Computed values

Calculations on Li₂TaNbO₆ (lithium tantalum niobium oxide) [R3, rhombohedral] with DFT (LDA) (remark: doubtful: it includes the strain energy of another functional's geometry) yield an energy relative to the composition-weighted average of LiTaO₃ and LiNbO₃ in their R3c forms of 1.456 meV/atom.